DFT results

We ran DFT (LDA) on a sheet of PdV2Te6 and found that its D(E) averaged from about 0.4 eV below to about 0.4 eV above EF is 0.534 states/eV per atom.
When Sr2MgGa3Sn4 (C222) is calculated with DFT-PBEsol, the D(E) averaged from about 0.4 eV below to about 0.4 eV above EF is 0.381 states/eV per atom.